Simulation summary

ωB97M-V//r2SCAN+rVV10 predicts that the reaction Al* + 3 F* + CH3CN(g) → Al vacancy + AlF3(CH3CN)(g) at a top Al atom (originally bonded to 5 F) on alpha-AlF3 (01-12), 5-fold coordinated site (in-plane supercell area: 1.92 nm2) (remark: not checked against measurements) has an overall reaction energy per atom removed of 4.06 eV.
HSE06-D3(BJ)//r2SCAN+rVV10 gives the reaction Ga* + 3 F* + 3 H2O(g) → Ga vacancy + Ga(OH)3(g) + 3 HF(g) at a top Ga atom (originally bonded to 3 F and 2 O) on fluorinated β-Ga2O3(010), with 11.6 F per nm² (1.37 nm² cell) (remark: r2SCAN+rVV10 missed its lab check on which materials etch; the surface is metastable, as it has a lower form) an overall reaction energy per atom removed of 4.96 eV.
rev-vdW-DF2//r2SCAN+rVV10 predicts that the reaction Zn* + 2 Hhfac(g) → Zn vacancy holding 2 H + Zn(hfac)2(g) at a top Zn atom (originally bonded to 3 O) on bare wurtzite ZnO(10-10) (1.34 nm² cell) (remark: r2SCAN+rVV10 missed its lab check on which materials etch; a structure isn't fully relaxed) has an overall reaction energy per atom removed of -1.02 eV.
rev-vdW-DF2//r2SCAN+rVV10 predicts that the reaction Hf* + 4 F* + 4 SiI4(g) → Hf vacancy + HfI4(g) + 4 SiFI3(g) at a top Hf atom (originally bonded to 5 F and 1 O) on a-HfO2 surface, F surface density 6.7 nm⁻² (in-plane supercell area: 1.19 nm2) (remark: r2SCAN+rVV10 missed its lab check on which materials etch; one patch of a glass that a learned potential made; the surface is metastable, as it has a lower form) has an overall reaction energy per atom removed of 2.83 eV.
ωB97M-V//r2SCAN+rVV10 predicts that the etch reaction HfF4(s) + 4 HBr(g) → HfBr4(g) + 4 HF(g) of HfF4(s) (C2/c) (remark: only r2SCAN+rVV10 has a lab check's verdict) has an overall reaction energy per atom removed of 3.54 eV.
RPBE//r2SCAN+rVV10 predicts that the reaction Zr* + 4 F* + 2 SiCl4(g) → Zr vacancy + ZrF2Cl2(g) + 2 SiFCl3(g) at a top Zr atom (originally bonded to 6 F) on ZrF4(-111) in the β phase (in-plane supercell area: 1.80 nm2) (remark: r2SCAN+rVV10 missed its lab check on which materials etch) has an overall reaction energy per atom removed of 0.08 eV.
RPBE//r2SCAN+rVV10 gives the reaction Ga* + 3 F* + HCl(g) → GaF2Cl(g) + HF(g) at the added Ga atom (originally bonded to 6 F) on GaF3(01-12) with a single GaF3 unit added (in-plane supercell area: 2.01 nm2) (remark: r2SCAN+rVV10 missed its lab check on which materials etch) an overall reaction energy per atom removed of 0.55 eV.
HSE06-D3(BJ)//r2SCAN+rVV10 predicts that the reaction Al* + 3 F* + 3 Hhfac(g) → Al vacancy + Al(hfac)3(g) + 3 HF(g) at a top Al atom (originally bonded to 3 O and 3 F) on fluorinated α-phase Al2O3(0001) with 15.3 F per square nanometre (in-plane supercell area: 1.37 nm2) (remark: r2SCAN+rVV10 missed its lab check on which materials etch) has an overall reaction energy per atom removed of 3.14 eV.
rev-vdW-DF2//r2SCAN+rVV10 gives the etch reaction ScF3(s) + 3 HBr(g) → ScBr3(g) + 3 HF(g) of ScF3(s) (Pm-3m) (remark: only r2SCAN+rVV10 has a lab check's verdict) an overall reaction energy per atom removed of 3.74 eV.
rev-vdW-DF2//r2SCAN+rVV10 gives the reaction Hf* + 4 F* + SiI4(g) → Hf vacancy + HfF3I(g) + SiFI3(g) at a top Hf atom (originally bonded to 6 F) on (100) surface of HfF4 (in-plane supercell area: 1.52 nm2) (remark: r2SCAN+rVV10 missed its lab check on which materials etch) an overall reaction energy per atom removed of 2.55 eV.
RPBE//r2SCAN+rVV10 gives the reaction La* + 3 F* + Hacnac(g) → La vacancy + LaF2(acnac)(g) + HF(g) (acnac = 4-iminopent-2-en-2-olate) at a top La atom (originally bonded to 9 F) on (0001) surface of LaF3 (in-plane supercell area: 1.33 nm2) (remark: r2SCAN+rVV10 missed its lab check on which materials etch) an overall reaction energy per atom removed of 3.22 eV.
ωB97M-V//r2SCAN+rVV10 predicts that the reaction Co* + 2 Cl* + 2 CH3OH(g) → Co vacancy + Co(OCH3)2(g) + 2 HCl(g) at a top Co atom (originally bonded to 5 Cl) on (10-14) surface of CoCl2 (in-plane supercell area: 1.49 nm2) (remark: r2SCAN+rVV10 missed its lab check on which materials etch) has an overall reaction energy per atom removed of 4.76 eV.
RPBE//r2SCAN+rVV10 gives the reaction In* + 3 F* + 3 SiCl4(g) → In vacancy + InCl3(g) + 3 SiFCl3(g) at a top In atom (originally bonded to 3 O and 3 F) on In2O3(111) (bixbyite, Ia-3, fluorinated surface, 3.4 F/nm²) (in-plane supercell area: 1.78 nm2) (remark: r2SCAN+rVV10 missed its lab check on which materials etch) an overall reaction energy per atom removed of 0.81 eV.